DFT results

MgSe3Zn2 (No. 9) / DD-r²SCANH with spin-orbit coupling / DD-r2SCANH minimum direct gap minus fundamental gap 0.00 eV
Mg3Se4Zn (No. 215) / DD-r²SCANH with spin-orbit coupling / DD-r2SCANH minimum direct gap minus fundamental gap 0.00 eV
ullmannite-type IrSbSe (P213) / DD-r²SCANH with spin-orbit coupling / DD-r2SCANH minimum direct gap minus fundamental gap 0.17 eV
Al2BiLaO6 (No. 44) / DD-r²SCANH with spin-orbit coupling / DD-r2SCANH minimum direct gap minus fundamental gap 0.20 eV
CsHgLiTe2 (No. 119) / DD-r²SCANH with spin-orbit coupling / DD-r2SCANH minimum direct gap minus fundamental gap 0.00 eV
Sb4Te3Se3 (P21/m) / DD-r²SCANH with spin-orbit coupling / DD-r2SCANH minimum direct gap minus fundamental gap 0.09 eV
Mg4Se3S (R3m) / DD-r²SCANH with spin-orbit coupling / DD-r2SCANH minimum direct gap minus fundamental gap 0.00 eV
Cs2K2OI2 (I4/mmm) / DD-r²SCANH with spin-orbit coupling / DD-r2SCANH minimum direct gap minus fundamental gap 0.00 eV
Y3NbO7 (C2221) / DD-r²SCANH with spin-orbit coupling / DD-r2SCANH minimum direct gap minus fundamental gap 0.24 eV
Cl4CuGa (No. 112) / DD-r²SCANH with spin-orbit coupling / DD-r2SCANH minimum direct gap minus fundamental gap 0.03 eV
Ge6N11Y3 (No. 100) / DD-r²SCANH with spin-orbit coupling / DD-r2SCANH minimum direct gap minus fundamental gap 0.12 eV
Be2MgTe3 (No. 36) / DD-r²SCANH with spin-orbit coupling / DD-r2SCANH minimum direct gap minus fundamental gap 0.16 eV
B6CLi (No. 38) / DD-r²SCANH / DD-r2SCANH minimum direct gap minus fundamental gap 0.21 eV
Nb6O16Sr (No. 38) / DD-r²SCANH with spin-orbit coupling / DD-r2SCANH minimum direct gap minus fundamental gap 0.65 eV
CsCu3TiSe4 (P21/m) / DD-r²SCANH with spin-orbit coupling / DD-r2SCANH minimum direct gap minus fundamental gap 0.25 eV
GaNaTe2 (No. 140) / DD-r²SCANH with spin-orbit coupling / DD-r2SCANH minimum direct gap minus fundamental gap 0.26 eV
K2O6TeZr (No. 225) / DD-r²SCANH with spin-orbit coupling / DD-r2SCANH minimum direct gap minus fundamental gap 0.04 eV
antifluorite potassium telluride / DD-r²SCANH with spin-orbit coupling / DD-r2SCANH minimum direct gap minus fundamental gap 0.06 eV
GaS (R-3m) / DD-r²SCANH with spin-orbit coupling / DD-r2SCANH minimum direct gap minus fundamental gap 0.21 eV
MoN2Y (No. 2) / DD-r²SCANH with spin-orbit coupling / DD-r2SCANH minimum direct gap minus fundamental gap 0.24 eV
zinc titanium nitride (No. 33) / DD-r²SCANH with spin-orbit coupling / DD-r2SCANH minimum direct gap minus fundamental gap 0.42 eV
Tl2PbZrS4 (C2/c) / DD-r²SCANH with spin-orbit coupling / DD-r2SCANH minimum direct gap minus fundamental gap 0.91 eV
CuPt-ordered AsGa2P / DD-r²SCANH with spin-orbit coupling / DD-r2SCANH minimum direct gap minus fundamental gap 0.00 eV
rock-salt magnesium sulfide (No. 225) / DD-r²SCANH / DD-r2SCANH minimum direct gap minus fundamental gap 1.19 eV